r²SCAN+rVV10 gives Co(0001)/YAlO$_{3}$(001) (remark: this method failed a lab check: a work of adhesion's change between two substrates) a work of separation of 1.56 J/m², a work of adhesion (at most twice the metal's surface energy) of 1.56 J/m² and a contact angle of 113 degrees.
r²SCAN+rVV10 with HSE06 band edges predicts that the zinc-blende ZnTe(110)/orthorhombic LaYO$_{3}$(001) heterojunction has a valence offset (film less substrate) of 1.98 eV and a conduction offset (film less substrate) of -2.34 eV.
r²SCAN+rVV10 predicts that I4/mmm ZrH2(101) on I4/mcm SrS2(112) has a shortest distance across of 2.50 Å and an interface dipole of 0.77 eV.
r2SCAN gives an Os$_{3}$Ru gate electrode on Al$_{2}$O$_{3}$ (remark: a learned potential made the glass) a work function of the parted electrode of 4.704 eV and a unrelaxed work of separation of 1.635 J/m².
r²SCAN+rVV10 gives Cu(001)/LaScO$_{3}$(100) (remark: this method failed a lab check: a work of adhesion's change between two substrates) a work of separation of 1.27 J/m², a work of adhesion (at most twice the metal's surface energy) of 1.27 J/m² and a contact angle of 112 degrees.
r²SCAN+rVV10 gives InSe(0001) [P-6m2] on top of orthorhombic Au$_{2}$O$_{3}$(010) a work of separation of 0.64 J/m², a shortest distance across of 2.47 Å and an interface dipole of -1.59 eV.
a dielectric-dependent hybrid + spin-orbit coupling gives the interface of PbZrO$_{3}$ with Ba$_{0.5}$Ca$_{0.5}$Hf$_{0.75}$Ti$_{0.25}$O$_{3}$ (substrate: Sr$_{0.5}$Pb$_{0.5}$Hf$_{0.75}$Ti$_{0.25}$O$_{3}$(001)) (remark: this method failed a lab check: barrier for electrons) an electron barrier from the first layer into the second of 0.047 eV.
r2SCAN predicts that a Ti$_{3}$AlC$_{2}$ contact to AlGaN$_{2}$(0001) has an interface energy of -2.27 J/m².
r²SCAN+rVV10 predicts that Ru(0001)/rutile-type GeO$_{2}$(100) has a spacing of 1.65 Å.
r²SCAN with HSE06 band edges predicts that a CoAl contact to InAlAs$_{2}$(110) (remark: this method failed a lab check: a barrier's change between two contacts on one III–V crystal; this method failed a lab check: a barrier's change between two nitrides or other such compounds on Si or Ge) has an electron barrier of 0.52 eV and a hole barrier of 0.84 eV.
r²SCAN+rVV10 gives the cubic AlAs(110)/tetragonal AlInP$_{2}$(100) [zincblende (110)] heterojunction, fit 3 (remark: this method missed its lab check) a valence offset (film less substrate) of 0.05 eV and a conduction offset (film less substrate) of -0.08 eV.
r²SCAN+rVV10 predicts that Al(111) on CaO(001) (rock salt structure) (remark: this method failed its lab check) has a work of separation of 0.92 J/m², a work of adhesion (at most twice the metal's surface energy) of 0.92 J/m² and a contact angle of 96 degrees.
r²SCAN+rVV10 gives hexagonal NiSb(10-11) on top of cubic BaZrO$_{3}$(100) a shortest distance across of 1.91 Å and an interface dipole of 1.04 eV.
r2SCAN gives interstitial fluorine segregated at the TiSi(001)/Si(111) interface (1.95×10¹⁴ per cm²) (remark: another sort of site lies lower; the contact is strongly strained; an idealized interface; this method failed its lab check) an energy relative to the main interface site (as an interstitial, in the interior of Si) of 0.93 eV, an energy relative to the main interface site (as an interstitial, in the interface) of 0.00 eV, an energy relative to the main interface site (in place of Si, in the first atomic layer of TiSi) of -0.17 eV, an energy relative to the main interface site (as an interstitial, in the interior of TiSi) of 1.16 eV and an energy relative to the main interface site (in place of Si, in the interior of TiSi) of 1.03 eV.
r²SCAN with HSE06 band edges predicts that an YZn$_{3}$ contact to 4H-SiC(0001) (remark: this method failed its lab check) has an electron barrier of 1.17 eV and a hole barrier of 1.97 eV.
r2SCAN gives amorphous Hf0.9P0.1O2.05 on 3C-SiC (remark: a learned potential made the glass; this method failed its lab check) an insulator density of 7.890 g/cm³ and an insulator's optical permittivity of 3.759.
r2SCAN gives amorphous SiO$_{2}$/largely crystalline HfO$_{2}$ with a layer of B-Zr oxide containing 50% B and 50% Zr (remark: a learned potential made the glass) a threshold shift of -0.126 V, an added thickness of 2.425 Å and an energy per cation from its crystalline oxide of 0.202 eV.
r²SCAN+rVV10 gives orthorhombic YGe(010) on top of orthorhombic LaYO$_{3}$(100) a shortest distance across of 2.18 Å and an interface dipole of 0.20 eV.
r²SCAN+rVV10 gives Mo(110) on YTaO4(010) (M′-fergusonite structure) (remark: this method failed a lab check: a work of adhesion's change between two substrates) a work of separation of 1.37 J/m², a work of adhesion (at most twice the metal's surface energy) of 1.37 J/m² and a contact angle of 126 degrees.
r2SCAN predicts that an Y$_{2}$Au contact to Si(111) has an interface energy of 0.03 J/m².
r²SCAN+rVV10 gives tetragonal AgLaOS(001) on top of cubic Lu$_{2}$O$_{3}$(110) a work of separation of 1.36 J/m², a shortest distance across of 2.12 Å and an interface dipole of 0.71 eV.
r²SCAN with hybrid band edges predicts that the Sc$_{0.9}$Si$_{0.1}$O$_{1.55}$/SiGe$_{3}$ heterojunction (remark: a learned potential made the glass; this method failed its lab check) has an electron barrier of 2.644 eV and a hole barrier of 2.704 eV.
r2SCAN gives the AlGaO$_{3}$/Ge heterojunction (remark: a learned potential made the glass; this method failed its lab check) an insulator density of 3.887 g/cm³ and an insulator's optical permittivity of 2.937.
r²SCAN with HSE06 band edges predicts that a ZrN contact to CdTe(001) (remark: this method failed a lab check: a barrier's change between two contacts on one III–V crystal; this method failed a lab check: a barrier's change between two nitrides or other such compounds on Si or Ge) has an electron barrier of 0.86 eV and a hole barrier of 0.38 eV.